Calculated properties

When Ta2WZn [P4/mmm] is calculated with HSE, the density of states within about 0.4 eV of the Fermi energy is 0.330 states/eV per atom and the maximum phonon frequency at Γ (simulation cell) is 219.8 cm^-1.

When AlB2-type TiB2 is calculated with AM05, the density of states within about 0.4 eV of the Fermi energy is 0.135 states/eV per atom.

When CuNiO2 [Pmmm] is calculated with GGA-PBEsol, the density of states within about 0.4 eV of the Fermi energy is 0.459 states/eV per atom, the maximum phonon frequency at Γ (simulation cell) is 439.1 cm^-1 and the maximum local spin moment is 1.328 μ_B.

When Sc2Ru3Sn [C2/m] is calculated with HISS, the density of states within about 0.4 eV of the Fermi energy is 0.421 states/eV per atom.

When TiNb5W2Al4 [I4mm] (+3.6% shear strain between [110] and [001]) is calculated with mTASK, the density of states within about 0.4 eV of the Fermi energy is 0.612 states/eV per atom.

When NbIr2Pt [P4/mmm] is calculated with HSE, the density of states within about 0.4 eV of the Fermi energy is 0.415 states/eV per atom, the maximum phonon frequency at Γ (simulation cell) is 204.5 cm^-1 and the ΔE_mix vs. Pm-3m NbIr3 and Pm-3m NbPt3 is 14.03 meV/atom.

We ran r2SCAN+rVV10 on Sn2Si3Ge3 [Pm] and found that its density of states within about 0.4 eV of the Fermi energy is 0.042 states/eV per atom.

When La6AsP3Se2 [C2] (+2.4% biaxial strain in the (100) plane, other dimensions held) is calculated with HISS+SOC, the density of states within about 0.4 eV of the Fermi energy is 0.280 states/eV per atom, the E(ε) − E(0) is 17.25 meV/atom and the half-trace of the in-plane stress tensor (compression negative) is 3.900 GPa.

We ran HSE12 on Lu4HfZrN6 [C2/m] and found that its density of states within about 0.4 eV of the Fermi energy is 0.136 states/eV per atom and its ΔE_mix vs. P-3m1 Lu2HfN3 and P-3m1 Lu2ZrN3 is -0.610 meV/atom.

When TiS [Pnma] (on the lattice of TiSe) is calculated with GGA-PBEsol, the density of states within about 0.4 eV of the Fermi energy is 0.683 states/eV per atom and the maximum phonon frequency at Γ (simulation cell) is 321.4 cm^-1.

When ScRu6P4 [P-6m2] is calculated with LAK, the density of states within about 0.4 eV of the Fermi energy is 0.433 states/eV per atom.

When La2GaSi3 [C2] is calculated with vdW-DF2, the density of states within about 0.4 eV of the Fermi energy is 0.467 states/eV per atom.

When TiSeTe [F-43m] (on the lattice of HfSeTe) is calculated with TASK, the density of states within about 0.4 eV of the Fermi energy is 0.335 states/eV per atom.

When Ti3MgN2 [P63/mmc] is calculated with HISS, the density of states within about 0.4 eV of the Fermi energy is 0.324 states/eV per atom.

When Ni4NbWAl6 [C2/m] (on the lattice of Ti4NbWAl6) is calculated with HISS, the density of states within about 0.4 eV of the Fermi energy is 0.340 states/eV per atom.

We ran vdW-DF3-opt2 on Pt4Al3Ga [Im-3m] and found that its density of states within about 0.4 eV of the Fermi energy is 0.360 states/eV per atom and its maximum phonon frequency at Γ (simulation cell) is 268.6 cm^-1.

We ran r2SCAN-L on La6InAgZn4 [I4/mmm] and found that its density of states within about 0.4 eV of the Fermi energy is 0.980 states/eV per atom.

We ran PBEsol+SOC on NiWS4 [P2/c] and found that its density of states within about 0.4 eV of the Fermi energy is 0.608 states/eV per atom.

We ran r²SCAN on SnPb5SiC [I-4] and found that its density of states within about 0.4 eV of the Fermi energy is 0.239 states/eV per atom and its maximum phonon frequency at Γ (simulation cell) is 432.8 cm^-1.

We ran HSE on LaMn2Ge2N [Cmmm] (-1% biaxial strain in the (001) plane) and found that its density of states within about 0.4 eV of the Fermi energy is 0.389 states/eV per atom, its maximum local spin moment is 3.736 μ_B, its E(ε) − E(0) is 1.817 meV/atom and its half-trace of the in-plane stress tensor (compression negative) is -1.708 GPa.

When ZrV2N3 [P4/nmm] is calculated with mBEEF, the density of states within about 0.4 eV of the Fermi energy is 0.660 states/eV per atom.

We ran HSE on Zr10AgAu [C2/m] and found that its density of states within about 0.4 eV of the Fermi energy is 0.957 states/eV per atom.

We ran HSE on Nb4Co3Ir5 [P2/m] and found that its density of states within about 0.4 eV of the Fermi energy is 0.595 states/eV per atom, its spin polarization around the Fermi energy is -6.49 % and its maximum local spin moment is 2.157 μ_B.

When SrCdIn [Imm2] is calculated with r²SCAN, the density of states within about 0.4 eV of the Fermi energy is 0.389 states/eV per atom and the maximum phonon frequency at Γ (simulation cell) is 148.0 cm^-1.

We ran r²SCAN on MgMn4Sn [F-43m] and found that its density of states within about 0.4 eV of the Fermi energy is 1.259 states/eV per atom.

We ran r²SCAN on Ir2Co4AlGa5 [I4/mmm] and found that its density of states within about 0.4 eV of the Fermi energy is 0.349 states/eV per atom, its spin polarization around the Fermi energy is 19.99 % and its maximum local spin moment is 0.711 μ_B.

We ran BEEF-vdW on VAg3Au [Cmcm] (remark: not the ground state; doubtful) and found that its density of states within about 0.4 eV of the Fermi energy is 0.794 states/eV per atom and its ΔE_mix vs. I4/mmm VAu4 and I4/mmm VAg4 is 17.96 meV/atom.

We ran r²SCAN on Hf2TiRu3Fe3Pb3 [Imm2] and found that its density of states within about 0.4 eV of the Fermi energy is 0.440 states/eV per atom.

We ran v2-sregTM on Zn2Ga2Sn2Bi5Sb [C2] and found that its density of states within about 0.4 eV of the Fermi energy is 0.160 states/eV per atom.

We ran optB88-vdW on Sn2ReMoS8 [P3m1] and found that its density of states within about 0.4 eV of the Fermi energy is 0.251 states/eV per atom.

When MoCu2Al [Cmmm] is calculated with rev-vdW-DF2, the density of states within about 0.4 eV of the Fermi energy is 0.303 states/eV per atom.

When VZr2Se5S [Cm] is calculated with r²SCAN, the density of states within about 0.4 eV of the Fermi energy is 0.371 states/eV per atom, the spin polarization around the Fermi energy is 71.96 % and the maximum local spin moment is 1.395 μ_B.